Calculated properties

r2SCAN predicts that the (101̄0) surface plane of wurtzite AlN (film 10.8 angstroms in thickness) has a calculated Eg of 3.16 eV. In the lab, bulk AlN (P63mc) shows a band gap of 6.1 eV.

LDA gives a sheet of InGaS2 [R3m] (2 layers) a calculated Eg of 1.40 eV.